Hhfac(ads) → hfac(ads) + H(ads) on Ir(100), Hhfac: hexafluoroacetylacetone (enol), hfac: hexafluoroacetylacetonate by optB88-vdW//rev-vdW-DF2 (remark: not checked against measurements) -> ΔE_rxn (species adsorbed separately) -0.13 eV